We ran evGW0 from r²SCAN on Ag2ZnSiTeS3 in #8 and found that its lowest direct quasiparticle bandgap at the evGW₀ level is 2.08 eV.